First-principles data

[DFT-r2SCAN] Sb2S3 (space group C2/m) (remark: doubtful: it includes the strain energy of another functional's geometry): ΔHf = -0.25 eV atom⁻¹ [measured: Sb2S3 (Pnma): formation enthalpy = -36 kcal/mol (298 K)]